Calculated properties

* β-Ga2O3 (space group C2/m), Li on Ga's site, on the Ga site with 4 O neighbours at a mean 1.84 Å, net spin 3 μB at charge +1 and 2 μB at charge 0, in a metastable form at charge 0: hybrid DFT (HSE06) (remark: the spin is unsure; the host also self-traps holes; such barriers missed their lab check, and real ones can be far lower) classical capture barrier from the configuration-coordinate curves (hole capture at charge 0) 0.00 eV, Marcus capture barrier (hole capture at charge 0) 0.00 eV
* gas-phase dissociative ionization e⁻ + ZrCl3(OSiMe3) → ZrCl3⁺ + OSiMe3 + 2 e⁻: B2GP-PLYP-D3(BJ)//ωB97X-D3(BJ) (remark: not checked against measurements) thermochemical threshold energy at 0 K 13.80 eV
* BH2(ad) on a Rh(111) slab preloaded with 1.3 acac ligands per nm², 1.57 nm² cell, acac: acetylacetonate: optB88-vdW//rev-vdW-DF2 (remark: the same calculation in rev-vdW-DF2 missed its lab check on clean surfaces; a bond is so stretched that an adsorbate may be little more than its pieces) formation energy (against BH3(g) and H2(g)) -2.13 eV
* dissociative attachment (e + BiS → Bi + S⁻, gas phase): B2GP-PLYP-D3(BJ)//ωB97X-D3(BJ) (remark: not checked against measurements) thermochemical threshold energy at 0 K 1.26 eV
* CH3C(CH3)O on Ni(111): rev-vdW-DF2 (remark: this method missed its lab check on binding energies) harmonic free energy of adsorption at 10 Pa (200 °C) 0.59 eV, harmonic free energy of adsorption at 10 Pa (300 °C) 0.87 eV, harmonic free energy of adsorption at 10 Pa (400 °C) 1.15 eV
* amorphous InGaZnO_x (In/Ga/Zn molar ratio 3/1/1), Zn atom (bonded to 4 O; 3.71 Å from the defect) at an O vacancy holding one H (charge -1; as H on metal; the missing O was bonded to 3 In and 1 Ga; nearest metals Ga at 1.7 Å, In at 2.4 Å, In at 2.6 Å, In at 2.9 Å and In at 3.4 Å): LAK on r²SCAN geometries (remark: such values missed their lab check; a learned potential made the glass; it may ionize in a larger cell; metals trap two of the electrons, and in HSE06 such forms are almost never as stable as charge +1; includes a lasting rearrangement of the glass) quadrupole coupling C_Q of ⁶⁷Zn -26.9 MHz
* perovskite BaTiO3 with 1 Ca for Ti and 1 O vacancy in 8 formula units, lowest arrangement found, stress-free, space group P1: r²SCAN+rVV10 (remark: not checked against measurements; a lower form of the perovskite cell exists; functionals give different space groups) mean bond length of Ba 2.853 Å, shortest bond of Ba 2.645 Å, effective coordination number of Ba 10.9, largest displacement of Ba from its ideal site 0.16 Å, mean bond length of Ti 1.906 Å, shortest bond of Ti 1.799 Å
* otherwise hydrogen-terminated Si(110) surface, band of the Si-H stretch of SiH bonded to three Si (2 modes per cell) at the reacting site before the step AsH3(g) → AsH2* + H* (at two bonded surface atoms (bare Si and bare Si)), 1.3 nm² surface cell: r²SCAN+rVV10 harmonic wavenumber (intensity-weighted mean) 2141 cm-1, anharmonic wavenumber (Morse estimate) 2060 cm-1, harmonic wavenumber with D in place of H 1539 cm-1
* amorphous InGaZnO4 of low density (5.24 g/cm³), In atom (bonded to 5 O; to 6 O without the defect; 3.89 Å from the defect) at interstitial H (charge -1; as H on metal; nearest metals Ga at 1.6 Å, In at 2.0 Å, Ga at 2.9 Å, Ga at 3.1 Å and Ga at 3.1 Å): LAK on r²SCAN geometries (remark: such values missed their lab check, which had only other elements; a learned potential made the glass; usually not the lowest form at this charge) quadrupole coupling C_Q of ¹¹⁵In -255 MHz
* wurtzite GaN, diffusion of Ga-site Mg via Ga vacancies, path: the lowest for long-range travel within one plane, charge -4: DFT (r2SCAN) (remark: the pair may not be bound; a rival form or path lies close; not checked against measurements) migration barrier at a hydrostatic volume change of -1.5% 2.154 eV, migration barrier at a hydrostatic volume change of +1.5% 2.242 eV, migration barrier at -2% biaxial strain in the (001) plane 2.083 eV, migration barrier at +2% biaxial strain in the (001) plane 2.301 eV, migration barrier at -1% strain under uniaxial stress along [100] in the most favourable orientation 2.076 eV, migration barrier at +1% strain under uniaxial stress along [100] in the most favourable orientation 2.145 eV
* splitting of RuH2(PF3)4* into RuH2(PF3)3* and PF3* on the RuAl(100) surface with aluminum as the outermost layer: rev-vdW-DF2 (remark: this method missed its lab check; only an estimate, as no saddle converged; the top lies below the separated reactants or products) activation barrier from the adsorbed reactant -0.09 eV, energy of the transition state relative to the gas-phase reactant -0.73 eV
* ferroelectric Pca2_1 Hf0.5Zr0.5O2(001) film sandwiched between Ti-terminated TiN(111) electrodes under short-circuit conditions, 8 cation planes thick, ordered alloy, rock-salt TiN strained to fit the film, abrupt single-domain model, polarization counted from cubic fluorite, with 1/6 O added for each outermost cation at its top interface: PBEsol on r²SCAN+rVV10 geometries (remark: not checked against measurements) energy difference between the polarities (polarized up minus down) 0.00 J/m²
* reaction Al(iPr-amd)(CH3)* → Al(iPr-amd)* + CH3* on Cu(111), iPr-amd: N,N'-diisopropylacetamidinate: rev-vdW-DF2 (remark: this method missed its lab check) activation barrier from the adsorbed reactant 0.65 eV
* cyclo[CH(CH2CH3)CH2CH2CH2CH2] adsorbed on Si-terminated NiSi2(111): rev-vdW-DF2 longest C-C bond length within the adsorbate 1.55 Å
* Σ9 (111)/(-1-15)[1-10] asymmetric tilt grain boundary in CsCl-type RhAl: DFT (PBEsol) (remark: not checked against measurements) work of separation 3.40 J/m²
* gaseous OsCp2, name: bis(cyclopentadienyl)osmium: binary-encounter-Bethe (BEB) theory on Hartree-Fock orbitals with an ωB97M-V threshold (remark: not checked against measurements; Hartree-Fock's electronic state may differ from DFT's) peak total electron-impact ionization cross section 29.3 Å², electron energy at the peak of the ionization cross section 71 eV